the decomposition of surface-bound SiH2 to surface-bound SiH and hydrogen adatom on Ir(211) was studied in harmonic transition-state theory on RPBE//rev-vdW-DF2 (remark: the saddle is mainly another motion than the bond's breaking), where its lg(k_fwd/s⁻¹) at 200 °C equals 11.4, its lg(k_fwd/s⁻¹) at 300 °C equals 11.6, its lg(k_fwd/s⁻¹) at 400 °C equals 11.7 and its lg(k_rev/s⁻¹) at 300 °C, site-normalised, unit coverages equals -2.3.